{"formula": "MgPb3SnTe5", "sg": "R3m", "case": "21% unlike-species pairs, R3m ordering", "xc": "HSE06", "remark": "doubtful: it includes the strain energy of another functional's geometry", "ΔE relative to the R3m ordered structure (29% unlike pairs) [meV atom⁻¹]": -1.651}